With r2SCAN+D4, we obtain for IrSbTe (P213) a hole mass in the lightest direction of 0.32 mₑ, a hole mass in the heaviest direction of 0.32 mₑ, a density-of-states mass of the holes of 1.82 mₑ, a holes' distance to the next band at their edge of 0.66 eV, a holes' least distance to the next band, among the states near their edge of 0.36 eV and a distance from the holes' edge to the other spin's of 0.00 eV.